Computed values

Within PBEsol, randomly distributed substitutional Pd on Al sites in Al₃Sc (scandium trialuminide) [Pm3̄m, #221] (12.0 defects per 100 lattice sites, i.e. 16% of the Al sublattice) is found to have a root-mean-square displacement of the atoms from their lattice sites of 0.09 Å and a largest principal strain against the perfect crystal at equal volume (in any cell, uncertain by up to 2 points) of 0.2 %.